First-principles data

With vdW-DF3-opt2, we obtain for Ge_Te⁰ (site 2 of 2) in Y₈GaGe₃Te₄ (R3̄m, no. 166) (32-atom cell, from the pure elements) (remark: doubtful: it includes the strain energy of another functional's geometry) a formation energy of 2.3 eV.

Calculations on a neutral Ni-on-Si antisite (8-fold site) in Co4NiSi5 (P4/m) (30-atom cell, from the pure elements) with DFT-PBEsol yield a formation energy of -0.8 eV.

With DFT-PBEsol, we obtain for Vac_N⁰ (site 3 of 3) in B₆N₃P₂As (P3m1, no. 156) (48-atom cell, from the pure elements) (remark: doubtful: the cell, or its vacuum, may be too small for this result) a formation energy of 4.3 eV.

Calculations on Nᵢ⁰ in BaAuZnIn (R3m, no. 160) (32-atom cell, from the pure elements) with r²SCAN+D3(BJ)-ATM yield a formation energy of -0.7 eV.

With PET-OMAD-S (machine-learned potential), we obtain for Vac_Sn⁰ (11-fold site) in Mg₂Pd₃Sn₂ (R3m, no. 160) (28-atom cell, from the pure elements) a formation energy of 2.1 eV.

With r²SCAN+rVV10, we obtain for Vac_Se⁰ (site 1 of 2) in W₃MoSe₂Te₆ (P3m1, no. 156) (36-atom cell, from the pure elements) a formation energy of 4.0 eV.

With DFT-r2SCAN, we obtain for a neutral O vacancy (site 3 of 3) in Li5NbO5 (C2/c) (44-atom cell, from the pure elements) a formation energy of 6.5 eV.

With DFT (LDA), we obtain for Vac_Y⁰ (site 1 of 2) in LaY₄Al₅ (P4/mmm, no. 123) (40-atom cell, from the pure elements) (remark: doubtful: it includes the strain energy of another functional's geometry) a formation energy of 2.2 eV.

Calculations on Vac_O⁰ (site 2 of 10) in hilgardite-1A (Ca₂H₂B₅O₁₀Cl) (40-atom cell, from the pure elements) with PBEsol+D3(BJ) (remark: doubtful: it includes the strain energy of another functional's geometry) yield a formation energy of 6.4 eV.

Calculations on Vac_K⁰ (9-fold site) in K₃LiIrO₄ (C2/c, no. 15) (36-atom cell, from the pure elements) with PET-OMat-S+D3(BJ) (machine-learned potential) yield a formation energy of 2.3 eV.

Calculations on a neutral S interstitial in Hf3NbS8 (P-3m1) (36-atom cell, from the pure elements) with r²SCAN+D3(BJ) yield a formation energy of 1.7 eV.

Calculations on Hᵢ⁰ in V₄SbSe₈ (I4̄m2, no. 119) (26-atom cell, from the pure elements) with DFT-r2SCAN (remark: doubtful: it includes the strain energy of another functional's geometry) yield a formation energy of 0.7 eV.

With DFT-HSE06, we obtain for Vac_S⁰ (site 5 of 5) in Pt₄S₅Te₃ (Pm, no. 6) (24-atom cell, from the pure elements) (remark: doubtful: it includes the strain energy of another functional's geometry) a formation energy of 1.9 eV.

Calculations on Vac_Se⁰ (next to 3 Ga and 3 In) in In₄GaTe₃Se₂ (Cm, no. 8) (30-atom cell, from the pure elements) with DFT-HSE06 (remark: doubtful: it includes the strain energy of another functional's geometry) yield a formation energy of 1.2 eV.

Calculations on Vac_Ca⁰ in Ca₂NI (P6₃/mmc, no. 194) (32-atom cell, from the pure elements) with DFT-HSE06 (remark: doubtful: it includes the strain energy of another functional's geometry) yield a formation energy of 5.0 eV.

With TM, we obtain for Va_N⁰ (next to 5 Ti and 1 V) in Ti₃VC₂N₂ (Cm, no. 8) (32-atom cell, from the pure elements) (remark: doubtful: it includes the strain energy of another functional's geometry) a formation energy of 2.4 eV.

Calculations on a neutral Te-on-S antisite in Pb6S2Se3Te (P-3m1) (48-atom cell, from the pure elements) with AM05 (remark: doubtful: it includes the strain energy of another functional's geometry) yield a formation energy of 0.3 eV.

Calculations on a neutral Ga vacancy (site 1 of 2) in Ga5AlAs6 (P31m) (36-atom cell, from the pure elements) with r²SCAN+rVV10 (remark: doubtful: it includes the strain energy of another functional's geometry) yield a formation energy of 3.8 eV.

Calculations on Vac_Y⁰ (next to 2 Bi, 6 Mg and 6 Y) in Mg₅Y₆Bi (Immm, no. 71) (24-atom cell, from the pure elements) with MS-B86bl (remark: doubtful: it includes the strain energy of another functional's geometry) yield a formation energy of 1.5 eV.

Calculations on Va_Ni⁰ in VNiGa (I4mm, no. 107) (27-atom cell, from the pure elements) with DFT-HSE06 (remark: doubtful: it includes the strain energy of another functional's geometry) yield a formation energy of 1.3 eV.

With DFT-r2SCAN, we obtain for Vac_As⁰ (site 2 of 6) in Ga₄PAs₃ (P3m1, no. 156) (48-atom cell, from the pure elements) (remark: doubtful) a formation energy of 3.8 eV.

Calculations on W_Se⁰ (site 5 of 8) in Ta₂WMoSe₈ (P1, no. 1) (24-atom cell, from the pure elements) with DFT-HSE06 (remark: doubtful: it includes the strain energy of another functional's geometry) yield a formation energy of 4.6 eV.

With DFT-HSE06, we obtain for Vac_Cu⁰ (6-fold site) in Y₃Cu₉Al₂ (C2/m, no. 12) (28-atom cell, from the pure elements) (remark: doubtful: it includes the strain energy of another functional's geometry) a formation energy of 0.7 eV.

Calculations on Mn_Cu⁰ in SrCuMnSe₃ (P2₁/m, no. 11) (24-atom cell, from the pure elements) with r²SCAN+rVV10 (remark: doubtful: it includes the strain energy of another functional's geometry) yield a formation energy of -1.2 eV.